| Compound | Symmetry | Functional | Mean distance d_avg of the 4 nearest atoms from the B site [Å] |
|---|---|---|---|
| Ga3BAs3Sb | Cm | r²SCAN | 2.255 |
| InB4Sb5 | Cm | GGA-PBEsol | 2.293 |
| BAl7N8 | Cm | GGA-PBEsol | 1.660 |
| B3Al5N8 | Cm | GGA-PBEsol | 1.660 |
| In2B3As2Sb3 | Cm | GGA-PBEsol | 2.158 |